Formula, Symmetry, Case, Theory, Remark, Result
zinc-blende silicon carbide, -, "Mg_i, growth conditions chosen to minimise the dopant's formation energy, Mg chemical potential -0.01 eV referenced to the element", r2SCAN with HSE06 band edges + a hydrogenic model with r2SCAN's band mass, a lower state may be missing; not checked against measurements, charge-state +1 formation energy (EF at the VB maximum) 4.39 eV; charge-state 0 formation energy (EF at the VB maximum) 6.57 eV
HZO, P-1, "Na_Zr, atomically ordered alloy, growth limit most favourable to defect formation, sodium and zirconium chemical potentials of -2.29 and -9.04 eV, respectively, measured from the elements", r2SCAN with HSE06 band edges, an unsure finite-size correction; not checked against measurements, charge-state -3 formation energy (EF at the VB maximum) 9.03 eV; formation energy for EF in the middle of the band gap 0.96 eV
zirconia, P4_2/nmc, "K_Zr, at the chemical-potential limit giving the lowest formation energy, Δμ(K) = -2.27 eV, Δμ(Zr) = -8.96 eV (elemental references)", r2SCAN with HSE06 band edges, not checked against measurements, charge-state -1 formation energy (EF at the VB maximum) 6.60 eV; charge-state -2 formation energy (EF at the VB maximum) 8.79 eV; charge-state -3 formation energy (EF at the VB maximum) 10.02 eV; formation energy for EF in the middle of the band gap 1.45 eV
corundum-type gallium oxide, -, "Ag_Ga, at the chemical-potential limit giving the lowest formation energy, Δμ(Ag) = 0 eV, Δμ(Ga) = -3.53 eV (elemental references)", r2SCAN with HSE06 band edges, not checked against measurements, charge-state +2 formation energy (EF at the VB maximum) -0.03 eV; charge-state +1 formation energy (EF at the VB maximum) 1.14 eV; charge-state 0 formation energy (EF at the VB maximum) 2.73 eV; charge-state -1 formation energy (EF at the VB maximum) 5.51 eV; charge-state -2 formation energy (EF at the VB maximum) 8.90 eV; formation energy for EF in the middle of the band gap 2.73 eV
β-silicon nitride, -, "Sr_Si, at the chemical-potential limit giving the lowest formation energy, Δμ(Sr) = -2.23 eV, Δμ(Si) = -1.6 eV (elemental references)", r2SCAN with HSE06 band edges + a polaron self-interaction correction, not converged with the cell's size; not checked against measurements, charge-state -1 formation energy (EF at the VB maximum) 8.35 eV
ferroelectric orthorhombic hafnium oxide, -, "Mo_Hf, μi = μi(pure element) for every species", DFT-HSE06, a hybrid suits this metal reservoir poorly; not checked against measurements, charge-state -2 formation energy (EF at the VB maximum) 15.02 eV; charge-state -3 formation energy (EF at the VB maximum) 20.46 eV; charge-state -4 formation energy (EF at the VB maximum) 26.01 eV
CuAu-I GaAlAs2, -, "Au_i, ordered alloy, at the chemical-potential limit that minimizes the defect formation energy, μ_Au = 0 eV referenced to the element", r2SCAN with HSE06 band edges, a lower state may be missing; the defect may not keep this charge in a larger cell; not checked against measurements, charge-state +2 formation energy (EF at the VB maximum) 1.83 eV
3R-molybdenum disulfide, -, "Mg_Mo, at the chemical-potential limit giving the lowest formation energy, Δμ(Mg) = -3.38 eV, Δμ(Mo) = -2.94 eV (elemental references)", r2SCAN+rVV10 with HSE06 band edges, not checked against measurements, charge-state +2 formation energy (EF at the VB maximum) 4.74 eV; charge-state 0 formation energy (EF at the VB maximum) 3.97 eV